Calculated properties

We ran HSE06 on the C-C pair (CSi–CN) in β-Si3N4 (charge 0, spin 1/2, on the N site with 3 Si at a mean 1.73 Å, about Cs symmetry, nucleus: N with 3 Si at 1.73 to 1.74 Å, 2.93 Å from the atom with the most spin, mean of 2 alike) and found that its ¹⁴N isotropic hyperfine coupling constant is 1.78 MHz, its ¹⁴N dipolar HFCC A_dip (A∥ = A_iso + 2A_dip) is 0.73 MHz, its quadrupolar coupling constant C_Q for nitrogen-14 is -2.31 MHz, its asymmetry parameter of the electric-field-gradient (EFG) tensor is 0.15, its spin density integrated over the atom's Voronoi cell is 0.011 electrons and its s contribution to the site's PAW-sphere spin magnetisation is 0.001 electrons.